Simulation summary

Q: What does DFT (LDA) give for Bi₄SeSTe₄ [C2/m, monoclinic] (C2/m chemical order, 67% hetero-pairs)?
A: The calculated band-gap energy is 0.48 eV.

Q: What does hybrid DFT (HSE06) give for Ta5Nb3 [Im-3m]?
A: The calculated band-gap energy is 0.00 eV.

Q: What does DFT (r2SCAN) give for Pd10InHgSe2 [I4/mmm]?
A: The unit-cell edge length a is 5.734 angstrom, the c is 14.16 angstrom, the volumetric mass density is 10.97 g/cm3, the nearest-neighbor distance averaged over all atoms is 2.632 angstrom and the shortest Pd nearest-neighbour distance is 2.546 angstrom.

Q: What does HSE06+D3(BJ) give for Hf$_{5}$SSe$_{5}$Te$_{4}$ [P3m1]?
A: The density of states within about 0.4 eV of the Fermi energy is 0.158 states/eV per atom.

Q: What does DFT (r2SCAN) give for Al$_{3}$B$_{4}$N$_{7}$ [R3m] (uniaxial [11-20] strain of -0.5%) (remark: doubtful)?
A: The effective mass of electrons is 0.42 m_0.

Task: estimate the DFT (r2SCAN) result for MgBi$_{2}$O$_{4}$ [C2/m] (at 4.5 gigapascals).
Answer: calculated band-gap energy 2.07 eV

Q: What does mBEEF give for BeCu$_{2}$SiTe$_{4}$ [I-42m]?
A: The formation energy is -0.20 eV per atom.

Task: estimate the PET-OMAD-S (machine-learned potential) result for HfSn$_{2}$PtS$_{8}$ [C2/m].
Answer: lowest q = 0 optical phonon frequency ν$_{opt}$ (minus sign if imaginary) -43.13 cm⁻¹